{"compound": "Ga2O3 in the amorphous phase", "system": "O atom (bonded to 3 Ga; 2.98 Å from the defect) at interstitial H (charge -1; as H on metal; nearest metals Ga at 1.7 Å, Ga at 1.8 Å, Ga at 2.6 Å, Ga at 2.9 Å and Ga at 3.2 Å)", "method": "r2SCAN", "remark": "such values missed their lab check; a learned potential made the glass; usually not the lowest form at this charge", "¹⁷O quadrupolar coupling constant C_Q [MHz]": 6.93, "EFG asymmetry parameter η": 0.71}
{"compound": "amorphous In-Ga-Zn-O (In:Ga:Zn = 10:1:1)", "system": "In atom (bonded to 5 O; 3.64 Å from the defect) at an O vacancy (charge +2; the missing O was bonded to 2 In and 1 Zn; nearest metals Zn at 1.9 Å, In at 2.2 Å, In at 2.3 Å, In at 3.2 Å and In at 3.5 Å)", "method": "r2SCAN", "remark": "not checked against measurements; a learned potential made the glass; without the cell's charged background, about 0.2 eV higher per unit of positive charge; with the core hole its sign may differ", "In 1s BE shift (initial state only) vs. mean In BE of the defect-free film [eV]": 0.17, "In 1s binding energy shift without final-state effects, relative to the same atom in the absence of the defect [eV]": 0.15}
{"compound": "α-In2Se3-type Ga2S2Se monolayer ordered S-Ga-S-Ga-Se upward", "system": "relative to the polar form with its fourfold metal at the bottom, AbCaB form (both metals sixfold, middle anion centred), on the polar lattice", "method": "LDA", "remark": "not checked against measurements", "energy relative to the polar form [meV per 5-atom cell]": 412.65}
{"compound": "formation of Ta(O)(OH)2(NH2) and Ta(O)(OH)2(OOH) from H2O2 and Ta(O)(OH)2(NHTa(O)(OH)2) in an aqueous medium", "system": "1 M undissociated species in pure water, implicit solvent only", "method": "ωB97M-V/C-PCM//B3LYP-D4", "remark": "checked against only a few measurements", "Gibbs free energy of reaction at 25 °C [kJ mol⁻¹]": -33.6}
{"compound": "amorphous CaMgSi2O6", "system": "reaction Ca-O + HF → Ca-F + H-O of one molecule with one Ca-O bond, at one 2.45 Å bond picked for a low product, with the attacked Ca bonded to 5 O, and the leaving O to 1 Si, 1 Mg and 1 Ca at angles of 98° and 137° to the bond", "method": "r2SCAN+rVV10", "remark": "a learned potential made the glass", "theoretical band gap Eg at Γ of the pristine host (no molecule present) [eV]": 4.73}
{"compound": "2H-decorated Si vacancy near the Si4O5N2/Si(001) interface", "system": "in the silicon, 1.0 Å away from interface 1", "method": "HISS", "remark": "one site in one model; its rebonding leaves an atom further out short of a bond; not checked against measurements", "total energy gain from adding 2 free H atoms, charge state +2 throughout [eV]": 5.97}
{"compound": "surface reaction SiH3N(CH3)2* → SiH2N(CH3)2* + H* on silicon-terminated CoSi2(111) precovered with 6.3 CH2CHCH2/nm²", "system": "slab cell with a surface area of 1.12 nm²", "method": "optB88-vdW//rev-vdW-DF2", "remark": "the same calculation in rev-vdW-DF2 missed its lab check on clean surfaces' barriers; the surface itself rearranges; the search may have missed a lower arrangement of the layer; no saddle, and the path may rise further", "peak energy of the proposed reaction pathway with respect to the adsorbed reactant [eV]": 1.81, "E_max(proposed path) − E(gas-phase reactant) [eV]": 1.24}
{"compound": "cubic Y2O3", "space_group": "Ia-3", "system": "vanadium (V, which isn't a vacancy) on Y's site, on the Y site with 6 O neighbours at a mean 2.28 Å, net spin 0 μB at charge +2 and 1 μB at charge +1", "method": "DD-r2SCAN", "remark": "such values missed their lab check", "FWHM at 0 K of the luminescence from electron capture by a centre of charge +2 [eV]": 0.60}
{"compound": "the gas-phase oxidative addition Pt(CH3)2 + PH3 → PtH(CH3)2(PH2)", "method": "ωB97M-V//ωB97X-D3(BJ)", "remark": "this method missed its lab check on activation energies; a lower saddle may exist; strong spin-orbit coupling is left out", "transition-state enthalpy relative to the separated reactants at 298 K for the triplet pathway [kJ mol⁻¹]": 106.6}
{"compound": "supported Zn_5 cluster on θ-TaN(0001) terminated by a complete NH layer at the next N positions", "system": "most stable of the structures adsorbed flat", "method": "PBEsol", "remark": "an idealized termination", "smallest Zn-Zn separation within the cluster [Å]": 2.65, "distance to the nearest surface H atom [Å]": 2.47, "sum of the Bader charges of the cluster atoms [e]": 0.08, "sum of the Hirshfeld spin moments of the cluster atoms [μ_B]": 0.0, "cluster adhesion energy referenced to the unrelaxed gas-phase cluster in its supported shape (positive means bound) [eV]": 0.80}
{"compound": "C_O-H complex near the a-HfO2/a-In3GaZn2O8 interface", "system": "within non-crystalline In3GaZn2O8, 0.5 Å from interface no. 1", "method": "HSE06", "remark": "one site in one model; includes a wider rearrangement of the stack; not checked against measurements", "binding energy with respect to atomic H (positive = exothermic binding), q = +2 → +2 [eV]": 1.48, "binding energy with respect to atomic H (positive = exothermic binding), q = +1 → +1 [eV]": 2.99, "binding energy with respect to atomic H (positive = exothermic binding), q = 0 → 0 [eV]": 3.27}
{"compound": "clean Al(111)", "system": "O atom (in C12H10Co2O6; bonded to C; one of 4 alike) of reacted dicobalt hexacarbonyl tert-butylacetylene (rearranged), adsorbed at an areal density of 0.91/nm²", "method": "PBEsol ΔSCF on r2SCAN+rVV10 geometries", "remark": "not checked against measurements; other products may be lower", "ΔEB(O 1s) + Φ(adsorbate-free surface), relative to gaseous Co2(CO)6(HC≡CtBu), O bonded to C [eV]": -2.51}